Computed values

| Formula | System | Functional | net unpaired spin inside the atomic Voronoi polyhedron [electrons] |
|---|---|---|---|
| monoclinic HfO2 | tantalum–lutetium defect pair (Ta_Hf–Lu_Hf), charge +1, spin 1/2, about C1 symmetry, nucleus: Lu with 7 O at 2.15 to 2.33 Å, part of the defect, 2.33 Å from the atom with the most spin | r²SCAN on HSE06 geometries | 0.004 |